Computed values

r²SCAN gives a neutral Ge vacancy (VGe) in orthorhombic TlGeI$_3$ (space group Cmcm) (30-atom cell, from the pure elements) (remark: doubtful) a formation enthalpy of 1.04 eV.
SevenNet-0 (machine-learned potential) predicts that tetragonal Mg$_4$OF$_6$ (space group P4$_2$/nmc) has a heat of formation of -3.27 eV atom⁻¹.
LDA predicts that neutral Li in an interstitial position (Li$_\text{i}$) in CuPt-ordered InP$_{0.5}$As$_{0.5}$ (28-atom cell) has a theoretical energy of the lowest unoccupied state relative to the highest occupied state of 0.000 eV.
GGA-PBE gives Cl substituting for O (Cl$_\text{O}$) in a sheet of VOBr (12.5% Cl) (remark: doubtful) a workfunction of 4.95 eV.